First-principles data

HSE06 run on V_O with 2 N substituted for 2 adjacent O near the amorphous SiO2/amorphous InGaZnO4 interface (model 2), 0.5 Å deep in a-InGaZnO4, measured from interface 2 (remark: one site in one model; involves a charge at which two N have bonded as N2 or its anion; the defect moves or rebonds away from this site; an unsure charge correction; this method missed its lab check) finished: ε(+6/+5) − E_VBM, a-InGaZnO4 = 1.33 eV